[PBEsol on HSE06 geometries] β-Ga2O3 [C2/m], C on O's site next to Ti on Ga's site, charge 0, spin 1/2, on the Ga site with 6 O at a mean 2.00 Å and the O site with 3 Ga at a mean 1.87 Å, about Cs symmetry, nucleus: Ga with 3 O at 1.86 to 1.89 Å and 1 C at 1.89 Å, 1.89 Å from the atom with the most spin, mean of 2 alike (remark: this charge is never the stable one; the isotropic part lacks core polarization): ⁶⁹Ga isotropic hyperfine coupling = -110 MHz, ⁶⁹Ga anisotropic hyperfine parameter b (A∥ = a + 2b) = 3.69 MHz
[B3LYP-D4/C-PCM] transition state of the first step in aqueous-phase Zr-O cleavage of the ZrO2 model compound Zr(OH)3-OZr(OH)3 by F⁻, 3 further explicit waters, etchant at 1 mol/L, a path on which the metal first binds the new group; at this point: Zr-F forms: attack angle relative to the bond to the leaving group = 89 degrees
[r2SCAN+rVV10//rev-vdW-DF2] bond scission in SiH3N(CH3)2* giving N(CH3)2* and SiH3* on the Si-terminated (111) facet of CoSi2 bearing 16.1 Si adatoms per nm², 1.12 nm² cell (remark: the same calculation in rev-vdW-DF2 missed its lab check on clean surfaces' barriers; the clean surface's value is doubtful): E_TS(covered) − E_TS(clean), both relative to the gas phase = -0.15 eV
[binary-encounter-Bethe (BEB) theory on G0W0 levels//ωB97X-D3(BJ)] gaseous BiH3, name: bismuth trihydride (remark: not checked against measurements): Maxwellian-averaged ionization rate coefficient at an electron temperature of 2 eV = 2.9e-16 m³/s, Maxwellian-averaged ionization rate coefficient at an electron temperature of 3 eV = 2.3e-15 m³/s, Maxwellian-averaged ionization rate coefficient at an electron temperature of 5 eV = 1.3e-14 m³/s, Maxwellian-averaged ionization rate coefficient at an electron temperature of 10 eV = 5.9e-14 m³/s
[HSE06 ΔSCF on r2SCAN geometries] amorphous mixed oxide of indium, gallium and zinc in the atomic proportions 2:1:2, O atom (neighbours Ga at 1.89 Å (which has 4 O), Ga at 1.90 Å (5 O), In at 2.33 Å (6 O), In at 2.48 Å (6 O)), defect-free, quenched sample 7 (remark: not checked against measurements; a learned potential made the glass): O 1s XPS binding energy shift vs. the mean over O atoms in the defect-free film = 0.81 eV
[HSE06 ΔSCF] amorphous Al2O3 on β-Ga2O3(-201), O atom (bonded to 3 Ga at 1.83 to 1.93 Å; 5.0 Å from the defect's centre; 5.7 Å into the β-Ga2O3 from the interface) at an O vacancy with added 2 H (charge +2; 2.4 Å into the β-Ga2O3 from the interface) in a stack (remark: atoms' shifts narrowly missed their lab check; one small model of the interface; the glass has partly ordered): XPS binding-energy shift of O 1s from the same atom's defect-free value = 0.47 eV
[optB88-vdW//rev-vdW-DF2] CNH2* → CNH* + H* on Al/Cu-terminated η2-CuAl(001) (axes b < c < a) (remark: the same calculation in rev-vdW-DF2 missed its lab check): transition-state energy relative to the adsorbed reactant = 1.27 eV
[RPBE//r2SCAN+rVV10] Si0.5Ge0.5(100), with OH on each dimer's Si and H on its Ge, on alternate sides of the row, etch step (*GeH)(*Si)2Si(OH) + HF(g) + H2O(g) → (*GeH)(*Si)SiF(OH) + *SiH + H2O(g) (HF breaking the Si-Si back bond, with H2O as the proton's relay), at the Si that starts bonded to O at 1.66, Si at 2.35, Si at 2.36 and Ge at 2.47 Å, whose 2.35 Å bond breaks, 1.22 nm² cell (remark: not checked against measurements; one random arrangement of the alloy; other bonds change too): net energy change from isolated reactants to isolated products = -0.19 eV, energy change on forming the adsorbed products from the separated reactants = -0.17 eV
[optB88-vdW//rev-vdW-DF2] CH3CH2I adsorbed on the (0001) surface of ruthenium precovered with 1.3 dmbd per nm², 1.59 nm² cell, dmbd: 2,3-dimethylbutadiene (remark: the same calculation in rev-vdW-DF2 missed its lab check on clean surfaces): E_ad (negative = bound) = -1.29 eV
[optB86b-vdW on r2SCAN geometries] hexagonal molybdenum monocarbide [P-6m2, no. 187], V solute, rich limits set by the pure elements or spontaneous vacancies, ignoring other compounds (remark: the same calculation in r2SCAN missed its lab check): activation energy for Mo-vacancy-mediated diffusion at equilibrium under Mo-rich conditions, referenced to the most stable site = 8.93 eV, Q (V_Mo mechanism, equilibrium, C-rich, from the most stable site) = 8.48 eV
[HSE06 on r2SCAN geometries] non-crystalline Ga-Zn oxide of metal composition Ga:Zn = 2:1, Ga atom (bonded to 4 O at 1.80 to 1.88 Å), defect-free, quenched sample 8 (remark: such values missed their lab check; a learned potential made the glass): gallium-71 quadrupolar coupling C_Q = -19.2 MHz
[rev-vdW-DF2] S penetration TS at NbSi2(10-12) (Si-terminated), 1.0 S atoms/nm², between its most stable site up to 2.15 Å deep and that 2.15 to 4.3 Å deep (remark: the saddle leads to a state with a displaced host atom): maximum host-atom displacement = 1.15 angstrom, host-lattice strain energy = 3.72 eV
[transition-state theory on r2SCAN+rVV10] diamond(001)-2×1 with H on all other surface sites, reaction NH2* → NH* + H* (decomposition of an adsorbed fragment; the group's H moves to a surface C atom that is bonded to its site) at the two atoms of one dimer (C-NH2 and bare C), 1.01 nm² cell (remark: this method missed its lab check on barriers): log10 of the rate constant in s⁻¹ from the start of the path at 700 °C = 5.7, log10 of the rate constant in s⁻¹ from the start of the path at 900 °C = 6.9, log10 of the rate constant in s⁻¹ from the start of the path at 1100 °C = 7.8
[CCSD(T)//ωB97X-D3(BJ)] the gas-phase ligand exchange Hf(CH3O)4 + SiH2Cl2 → Hf(CH3O)3Cl + SiH2ClOCH3 (remark: not checked against measurements): ΔH_r(T = 298 K) = -52.5 kJ/mol
[r2SCAN+rVV10//rev-vdW-DF2] reaction Zr(CH3O)(MeCp)2(CH3)* + H* → Zr(CH3O)(MeCp)(CH3)* + MeCpH* on Al-terminated D023-ZrAl3(110), MeCpH: 1-methylcyclopentadiene (remark: this method puts whole depositions too far uphill): reaction energy E_rxn, non-interacting separate adsorbates = -0.37 eV
[LAK ΔSCF on r2SCAN geometries] amorphous Ga-Zn oxide (Ga:Zn = 1:2), O atom (neighbours Ga at 1.80 Å (which has 4 O), Zn at 1.91 Å (4 O), Zn at 1.92 Å (4 O)), defect-free, quenched sample 5 (remark: not checked against measurements; a learned potential made the glass): O 1s XPS binding energy shift vs. the mean over O atoms in the defect-free film = -0.74 eV
[r2SCAN+rVV10] AlN(0001) with 75% of the top-layer Al atoms terminated by OH and 25% by H2O, etch step *Al + *OH + HCl(g) → *Al-Cl + H2O(g) (HCl turning OH into H2O), 1.00 nm² cell (remark: other bonds change too; the polar slab has an unscreened field; the saddle covers only a later part of the step; the saddle may be that of another motion; the surface is metastable, as it has a lower form): dipole change Δμ per cell along the outward surface normal (TS minus starting surface) = -0.35 e Å
[r²SCAN] Si vacancy holding 2 added H near the interface of SiO2 on Si0.75Ge0.25(001) with the in-plane lattice of Si, 0.9 Å into the Si0.75Ge0.25 from interface 1 (remark: one site in one model; the defect moves or rebonds away from this site; includes a wider rearrangement of the stack; not checked against measurements): total energy gain from adding 2 free H atoms, charge state 0 throughout = 5.63 eV, binding energy relative to 2 atomic H (positive if bound), E_F = 0 at the Si0.75Ge0.25 VBM = 5.63 eV, E_bind (positive = bound) referenced to 2 H atoms in vacuum, E_F = (E_VBM + E_CBM)/2 of Si0.75Ge0.25 = 5.63 eV, binding energy vs. 2 free H atoms (bound if > 0), Fermi energy at the conduction-band minimum of Si0.75Ge0.25 = 5.51 eV
[r2SCAN+rVV10] bare Pt(111), surface Pt atom (bonded to 2 H and 9 Pt; 0.1 Å above the adsorbate-free surface's top heavy atom; one of 3 alike) beside reacted trisilylamine (split into H3NSi3 (on Pt) and 6 × H (on Pt)), coverage 0.94 per nm² (remark: other products may be lower): internuclear distance of the platinum-hydrogen bond = 1.72 angstrom, minimum bond distance r_min(Pt–Pt) = 2.75 angstrom, largest bond length d(Pt–Pt) = 2.91 angstrom
[LC-ωPBE-D3(BJ)/SMD//B3LYP-D4] Si-Si bond of Si(OH)-Si at a corner of an H-terminated ten-atom silicon cluster (a (111) surface model), oxidized by H2O2 in the presence of HCl in water, 3 further explicit waters, etchant at 1 mol/L, its parts already together, multistep oxidation (remark: this method missed its lab check; the change with temperature is unreliable): log₁₀(k_TST/s⁻¹) per bond (80 °C, [preassociated etchant] = 1 M) = -8.9
[GGA-PBEsol] hydroxylated monoclinic ZrO2(-111), with 4.5 bridging OH per nm², band of the O-H stretch of OH bonded to Hf and Zr (one mode per cell) at the reacting site after the step O-HfCl3* + H2O → O-HfCl2(OH)* + HCl (earlier: HfCl4 binds at O-H and loses Cl as HCl), 1.3 nm² cell (remark: not checked against measurements; the product may have lower forms): IR intensity per cell with the field normal to the surface = 1.7 km/mol
[PBEsol on r2SCAN+rVV10 geometries] freestanding (110)-oriented film of GeO2 in the α-PbO2 structure (Pbcn, 4 cation layers thick), indexed on a 4.3 × 5.3 × 4.8 Å cell, with 2 HF taken up on each face per 33 Å² cell (remark: not checked against measurements; sensitive to the arrangement of H): unsigned vacuum potential jump ΔV_vac between opposite faces = 0.00 eV
[HSE] O interstitial defect in the vicinity of the monoclinic ZrO2(001)/a-SiO2 interface, 3.6 Å into the monoclinic ZrO2 from interface 1, bonded to 1 O + 3 Zr at charge +2, bonded to 3 Zr at charge -2, Fermi level at the VBM of monoclinic ZrO2, against O2 molecules (remark: one site in one model; the defect moves or rebonds away from this site; not checked against measurements): formation energy, charge state 0 = 1.54 eV
[ωB97X-D3(BJ)] gas-phase reaction GaH2(CH3) + H2 → GaH3 + CH4: ΔS_rxn at 298 K and 1 bar = -6.0 J/(mol K), ΔZPVE from reactants to products = 13.3 kJ/mol
[PBE0-D3(BJ)/SMD//B3LYP-D4] neutral aqueous hydrolysis of SiF3–N(CH3)SiH3 (a cluster mimicking SiCN) at the Si–N bond, 3 further explicit waters, in pure water, associative path (remark: this method missed its lab check; ωB97M-V's Si-N barriers are far below those from measured etch rates): Δ‡G at 25 °C (greatest increase from the reactants or any preceding local minimum) = 45.2 kJ/mol, common logarithm of the transition-state theory (TST) rate per bond per second in pure water at 25 °C = 4.9
[PBE0-D3(BJ)//ωB97X-D3(BJ)] reactant complex of the gas-phase ligand exchange Co(tmeda)Cl2 + Al(CH3)3 → Co(tmeda)(CH3)Cl + Al(CH3)2Cl, quartet; tmeda: tetramethylethylenediamine (remark: not checked against measurements): enthalpy minus the summed enthalpies of the isolated reactants, all at 298 K = -73.5 kJ/mol
[HISS + one-dimensional multiphonon theory with HSE06 coupling] A-lanthana, substitutional C impurity at the O site (C_O), net spin 1 μB at charge +5 and 0 μB at charge +4, in a metastable form at charge +5 (remark: it has rearranged away from the named sites; one charge is never the lowest (negative U); an unsure charge correction; the host also self-traps holes; other routes probably dominate; the repulsion is overstated; such values missed their lab check badly, and real capture can be far faster): direct multiphonon-emission cross section for valence-band hole capture at 300 K, q = +4 = 1.3e-22 cm²
[GGA-PBEsol] antipolar orthorhombic Pbca ZrO2 with a gallium cation fraction of 12.5% and a compensating oxygen-vacancy concentration of 3.12% of O sites, clamped to the polar phase's (001) plane at +2% biaxial strain, in its own lowest orientation, one quasi-random Zr28Ga4O62 cell (remark: not checked against measurements): shortest pseudocubic lattice parameter = 4.910 angstrom, pseudocubic lattice parameter b_pc, with a_pc ≤ b_pc ≤ c_pc = 5.137 angstrom, max(a_pc, b_pc, c_pc) = 5.354 angstrom
[r²SCAN] O vacancy in the vicinity of the a-Al2O3/a-HfO2 interface, 4.1 Å into the amorphous Al2O3 from interface 1, at a site bonded to 3 Al (remark: one site in one model; a metastable level in HSE06; a nearby site is lower; a lower state of another sort isn't counted; not converged with the cell's size; a lower structure may be missing; the same calculation in HSE06 missed its lab check): defect level (+2/+1) above E_V of a-HfO2 = 3.36 eV
[r2SCAN on PBEsol geometries] cubic tungsten [Im-3m, no. 229], substitutional S on the W site at the 1/2⟨111⟩ 71° mixed dislocation, Burgers vector 1/2⟨111⟩, line along ⟨111⟩, glide plane (110), one defect per 8.2 Å of line (remark: this method missed its lab check): segregation energy to the dislocation, sign chosen so that positive means attraction = 2.40 eV
[HSE06 on r2SCAN geometries] amorphous mixed oxide of indium, gallium and zinc in the atomic proportions 2:1:3, Ga atom (bonded to 4 O at 1.80 to 1.88 Å), defect-free, quenched sample 7 (remark: such values missed their lab check; a learned potential made the glass): gallium-71 quadrupolar coupling C_Q = -14.1 MHz
[r2SCAN-D4//ωB97X-D3(BJ)] gaseous SbH(tBu)2, name: bis(tert-butyl)hydridoantimony (remark: not checked against measurements; the ion is at best metastable): AEA = -0.18 eV, vertical photodetachment energy of the anion = 0.64 eV